DFT results

According to hybrid DFT (HSE06), CaSiTeO6 (P312) has a calculated least direct gap of 5.91 eV, a calculated band gap with spin-orbit coupling of 5.64 eV, a density of 4.55 g/cm³ and an energy above competing phases of 14 meV/atom.
At the hybrid DFT (HSE06) level, PbSnO4 (Cmmm) shows a calculated least direct gap of 1.41 eV, a density of 8.36 g/cm³ and an energy above competing phases of 17 meV/atom.
At the hybrid DFT (HSE06) level, Al4O3(AsO4)2 (P-1) shows a calculated least direct gap of 4.76 eV.
According to HSE06+D3, BaZn2As2 (Pnma) has a calculated least direct gap of 0.71 eV, a density of 6.29 g/cm³ and an energy above competing phases of -131 meV/atom.